Computed values

MS-PBEl predicts that CaAu3Al2 (space group P6/mmm) has a volume of 19 Å³/atom. AK13 predicts that In3Ga4P4As3 (space group R3m) has a hole mass (harmonic mean over directions) of 0.309 m_e. r²SCAN predicts that Ir3In2Al (space group P4/mmm) (under biaxial strain of +3.6% in the (001) plane, other dimensions fixed) has a density of states within about 0.2 eV of the Fermi level of 0.332 states/eV per atom, an energy relative to the unstrained cell of 53.17 meV/atom and a mean in-plane stress, positive in tension of 13.88 GPa. vdW-DF gives GeSiO4 (space group Cmmm) (remark: without LO-TO splitting) a highest zone-center phonon frequency of 826 cm-1. PBEsol gives Li2InGaSe4 (space group I-4) a volume of 24 Å³/atom. MACE-MPA-0 (machine-learned potential) predicts that HgBiOS (space group C2) (remark: without LO-TO splitting) has a highest zone-center phonon frequency of 475 cm-1. LDA gives MgInCu4 (space group F-43m) a calculated band gap of 0.0 eV. PBEsol gives TiPtCu (space group P-6m2) an elastic Debye temperature of 251.5 K. PBEsol gives K3RbPd2H4 (space group Amm2) a volume of 21 Å³/atom. PBEsol predicts that ZnAg6Al (space group P-6m2) has a calculated band gap of 0.0 eV. EV93 predicts that Cd5S3SeTe (space group Imm2) has a calculated smallest direct gap of 1.163 eV. WC gives Co4Ni (space group Immm) a net magnetic moment of 1.4 μB/atom.